Ta4MoC5 in #12; PET-OMAD-S (machine-learned potential); bulk modulus B0 301 GPa